Simulation summary

Calculations on Ir2HfSi [Cmcm] with r2SCAN yield a first-stage gravimetric Ni uptake capacity of 5.5 %.